Calculated properties

MoSeTe (R3m), sheet, 3 layers by PBE+D3(BJ) (remark: doubtful) → ionization energy 5.46 eV
GaN, slab cut parallel to the (10-10) plane, about 14 Å thick, with B for the outermost Ga by HSE06@PBE → ionization energy 6.71 eV